Computed values

[scalar-relativistic Hartree-Fock] an isolated pair of neutral Hg and Pb atoms, lowest electronic state found, head-on collision, by centre-of-mass energy (remark: not checked against measurements): minimum internuclear distance at a collision energy of 300 eV = 1.078 Å, minimum internuclear distance at a collision energy of 1000 eV = 0.815 Å, minimum internuclear distance at a collision energy of 3000 eV = 0.609 Å
[scalar-relativistic PBE0] neutral He atom interacting with a neutral Ag atom in vacuum, lowest state found, impact parameter b = 0, vs. Ecm (remark: not checked against measurements): minimum internuclear distance at a collision energy of 1000 eV = 0.2754 Å, minimum internuclear distance at a collision energy of 3000 eV = 0.1552 Å